DFT results

| compound | symmetry | case | functional | remark | ionization potential [eV] |
|---|---|---|---|---|---|
| Ga2TeSe | - | sheet | HSEsol | doubtful | 5.73 |
| Al$_5$PAs$_4$(100) surface | Imm2 | 8.0 Å thick | RPBE | - | 5.22 |
| In$_{12}$TeSe$_{10}$S | - | 2D slab | PW91 | - | 5.97 |
| rhombohedral YOF | R-3m | (0001) surface, 6.3 Å film | DFT (PBEsol) | - | 6.39 |
| Cu$_2$GaAlO$_4$(10$\bar{1}$0) surface | P$\bar{3}$m1 | 7.6 Å thick | DFT (r2SCAN) | - | 4.91 |
| SnSiO$_4$(100) surface | P$\bar{4}$2$_1$m | 9.1 Å thick | HSE06@PBE | - | 8.78 |
| cadmium metastannate | - | thin film exposing the (0001) face, approximately 15 Å thick, indexed in the unit cell of the ordered structure | HSE06@PBE | - | 7.52 |
| Al$_2$PAs(11$\bar{2}$0) surface | R3m | 7.9 Å thick | HSE03 | - | 5.90 |
| Cs2RbI3 | I4/mmm | (110) surface, 11.3 Å film | HSE06@PBE | - | 6.14 |
| trigonal InGaAl2P4 | P3m1 | (11-20)-oriented surface, 7.8 Å thin film | DFT (PBE) | - | 5.54 |
| bulk Janus 3R-MoSSe | - | 2D slab, 2-layer-thick film | HSE06@PBE | doubtful | 4.63 |
| ScInSb$_2$Te$_6$ | - | neutral indium-on-antimony antisite defect (InSb) (site 1 of 2) in a sheet, calculated in a cell of 20 atoms | DFT (PBEsol) | doubtful | 5.04 |